Simulation summary

r2SCAN+rVV10 run on Cs2MgTe2 (Cmc2_1) finished: dh = 0.6 pC/N, minimum principal strain per unit electric field along the polar axis = -11.5 pC/N, maximum shear-mode piezoelectric charge coefficient = 23.8 pC/N, max. thickness-shear k² = 5.8 %
r²SCAN run on LiBaAgSiTe4 (I-4), (100) surface finished: surface formation energy = 0.27 J/m²
r²SCAN run on (110) Tl2GaAlTe4 surface (I-42m) finished: surface formation energy = 0.15 J/m²
HSE run on Ca2Tm3As3TeS (Cm) (remark: 4f levels left out) finished: calculated band gap = 0.55 eV
PBE0 run on monoclinic hafnium oxide finished: εs = 16.8 [observed: static permittivity = 17 (monoclinic)]
r²SCAN run on NaAgGeS3 (Cc) finished: K0 = 41 GPa
r2SCAN+D4 run on WSeS (tungsten sulfoselenide) (P-6m2), temperature: 300 finished: largest principal value of the lattice thermal conductivity tensor at room temperature from r²SCAN with van der Waals interactions = 109.7 W/(m K), average LTC at room temperature excluding isotope scattering, from r2SCAN Boltzmann transport calculations = 89.30 W/(m K), τ_4ph⁻¹/τ_tot⁻¹ for heat-carrying modes (r2SCAN-BTE, T = 300 K) = 5.0 %, phonon mean free path at 50% cumulative lattice thermal conductivity at room temperature (BTE, r2SCAN) = 294.4 nm, phononic thermal conductivity κph parallel to the crystallographic a axis at room temperature from the BTE at the r2SCAN level = 109.68 W/(m K), component of the lattice thermal conductivity tensor along b at room temperature (DFT-r2SCAN, BTE) = 109.68 W/(m K)
r²SCAN run on TiNbVO6 (C2/m) finished: wavenumber of the lowest optical phonon at the Γ point = 112 cm⁻¹
HSE run on CuCl2 (Pnma) finished: calculated minimum direct band gap = 3.02 eV
r²SCAN run on FeCoB2 (I-4m2) finished: K0 = 287 GPa
Meep, on r2SCAN+D4 with the gap of HSE06 run on Cd2Te3Br4 (P-3m1) finished: wire-grid polarisation extinction ratio for 193 nm light = 18.3 dB, optical transmission through the wire-grid polarizer (WGP) at 193 nm = 31 %
r²SCAN run on Hf3Be4C5 (R-3m) finished: K0 = 228 GPa